At the r²SCAN level, the (331) surface of zinc-blende CuCl in F-43m (remark: perhaps lowered by a distortion) shows a surface energy of 0.13 J/m2.
According to r²SCAN, the (100) surface of Ba₄In₆O₁₃ in Iba2 has a surface energy of 0.92 J/m2.
According to r²SCAN, the (001) surface of Tc₄Al₁₁ in P-1 has a surface energy of 1.91 J/m2.
According to r²SCAN, the (01-12) surface of Mg₃Fe₈Cd in R3m has a surface energy of 1.68 J/m2.
According to r2SCAN+rVV10, the (112) surface of (H₃O)₂TiF₆ in P4₁2₁2 (remark: perhaps lowered by a distortion) has a surface energy of 0.22 J/m2.
At the r²SCAN level, the (131) surface of FeCo₅ in Cmmm shows a surface energy of 2.47 J/m2.
At the r²SCAN level, the (10-11) surface of MnAs₂O₆ in P-31m shows a surface energy of 0.95 J/m2.
According to r2SCAN+rVV10, the (101) surface of lanthanum copper oxytelluride in P4/nmm has a surface energy of 0.84 J/m2.
According to r²SCAN, the (100) surface of NaAg₂In₅ in Immm has a surface energy of 0.53 J/m2.
At the r²SCAN level, the (10-10) surface of ZrNb₃In₂C₂ in P3m1 shows a surface energy of 1.82 J/m2.
At the r²SCAN level, the (100) surface of spinel CdAl2O4 in Fd-3m (remark: may be polar) shows a surface energy of 1.84 J/m2.
According to r²SCAN, the (310) surface of Li₂SiSe₃ in Cmc2₁ has a surface energy of 0.36 J/m2.
At the r2SCAN+U level, the (010) surface of YMoO₃ in Pnma (remark: may be polar) shows a surface energy of 1.90 J/m2.
At the GGA-PBEsol level, the (211) surface of cubic titanium monoxide (remark: perhaps lowered by a distortion) shows a surface energy of 1.01 J/m2.
At the r²SCAN level, the (001) surface of Cu2Sb-type manganese aluminum germanide in P4/nmm shows a surface energy of 1.27 J/m2.
According to r²SCAN, the (102) surface of AgGaSeS in I212121 has a surface energy of 0.43 J/m2.
According to r²SCAN, the (10-1) surface of Sr₂Bi₄Ti₅O₁₈ in P1 (remark: perhaps lowered by a distortion) has a surface energy of 1.25 J/m2.
According to r2SCAN+rVV10, the (110) surface of Sr₂SbH in P4/nmm has a surface energy of 0.70 J/m2.
According to r2SCAN+rVV10, the (0001) surface of KZn(CO₃)F in P-6c2 has a surface energy of 0.46 J/m2.
According to r²SCAN, the (103) surface of Ti5Ru3 in P4/mmm has a surface energy of 2.64 J/m2.
According to r²SCAN, the (103) surface of YCo2B2 in I4/mmm (no spin) has a surface energy of 2.23 J/m2.
According to r2SCAN+rVV10, the (001) surface of La₂Al₂Ge₃ in C2/m has a surface energy of 0.99 J/m2.
According to GGA-PBEsol, the (210) surface of La3MgN in Pm-3m has a surface energy of 0.96 J/m2.
At the r²SCAN level, the (112) surface of Ag₂BeSiS₄ in I-4 shows a surface energy of 0.56 J/m2.